Simulation summary

ZnO, complex of Zn-site Li and O-site S, in the q = -1 charge state; r2SCAN (remark: such values missed their lab check, which had only other elements); initial-state Zn 2p binding-energy shift from the perfect crystal (mean over 3 atoms 2.9 Å from the defect's centre) 0.00 eV; initial-state Zn 2p binding-energy shift from the perfect crystal (one atom 3.0 Å from the defect's centre) -0.47 eV; initial-state Zn 2p binding-energy shift from the perfect crystal (mean over 4 atoms 3.2 Å from the defect's centre) -0.47 eV; initial-state Zn 2p binding-energy shift from the perfect crystal (mean over 2 atoms 3.6 Å from the defect's centre) -0.49 eV; initial-state Zn 2p binding-energy shift from the perfect crystal (mean over 2 atoms 3.9 Å from the defect's centre) -0.46 eV